Task: estimate the HSE06 result for ZrO$_2$:Ce (Pca2₁, Ce on 12.5% of cation sites) (stress-free, one quasi-random Zr28Ce4O64 cell) (remark: not checked against measurements).
Answer: bulk modulus K (VRH) 203 GPa and polycrystalline shear modulus in the Hill approximation 98 GPa

Q: What does r2SCAN+rVV10 give for tetragonal P42/nmc HfO$_2$ containing 50 substitutional Zr atoms per 100 cation sites (dopants successively filling adjacent cation sheets normal to the polar phase's [100] direction) (stress-free, Hf16Zr16O64 cell) (remark: not checked against measurements)?
A: The bulk modulus K (VRH) is 203 GPa and the polycrystalline shear modulus in the Hill approximation is 74 GPa.

Q: What does r2SCAN+rVV10 give for Al-doped monoclinic ZrO$_2$ (P21/c) with 6.25% of cation sites doped, charge-compensating O vacancies on 1.56% of O sites and uncompensated O vacancies on a further 1.56% (stress-free, one quasi-random Zr30Al2O62 cell) (remark: not checked against measurements)?
A: The bulk modulus K (VRH) is 175 GPa and the polycrystalline shear modulus in the Hill approximation is 85 GPa.

Task: estimate the r2SCAN result for Pca2₁ Hf$_{0.5}$Zr$_{0.5}$O$_2$ with Ba on 6.25% and Ta on 12.5% of the cation sites (stress-free, one quasi-random Hf13Zr13Ta4Ba2O64 cell) (remark: not checked against measurements).
Answer: bulk modulus K (VRH) 167 GPa and polycrystalline shear modulus in the Hill approximation 93 GPa